Calculated properties

formula	space group	system	method	remark	γ_surf [J m⁻²]
HfZrRuRh	F-43m	(110) surface, 4.6 Å film	DFT-HSE06	doubtful: it includes the strain energy of another functional's geometry	1.80
Ga4CoRh3(110) slab	P4/mmm, tetragonal	thickness t = 4.2 Å	PET-OMat-S (machine-learned potential)	-	1.33
NiRh8(110) slab	I4/mmm, tetragonal	thickness t = 11.3 Å	MACE-MPA-0 (machine-learned potential)	-	2.30
Pb2SnS2Te	P-3m1	(11-20) surface, 6.4 Å film	DFT-PBEsol	-	0.53
ZnCdO2(100) slab	Pna2_1, orthorhombic	thickness t = 14.7 Å	DFT-r2SCAN	-	0.96
Sn2AgNi3Sb(010) slab	Cm, monoclinic	thickness t = 6.2 Å	DFT-PBEsol	-	1.08
Y2C (diyttrium carbide)	Fd-3m, cubic	(001) surface, thickness t = 12.8 Å	DFT-PBEsol	-	0.97
Pb4Se3Te(100) slab	Imm2, orthorhombic	thickness t = 9.3 Å	DFT-PBEsol	-	0.23
Pd2Co(001) slab	C2/m, monoclinic	thickness t = 17.8 Å	vdW-DF2	doubtful: it includes the strain energy of another functional's geometry	0.82
In2AgSr(11-20) slab	R-3m, rhombohedral	thickness t = 4.7 Å	PET-MAD-S 1.6 (machine-learned potential)	-	0.70
NiMg5(110) slab	P4/mmm, tetragonal	thickness t = 8.8 Å	DFT-HSE06	doubtful: it includes the strain energy of another functional's geometry	0.88
Ni5PdFe6(010) slab	Cmmm, orthorhombic	thickness t = 10.6 Å	DFT-PBEsol	-	2.81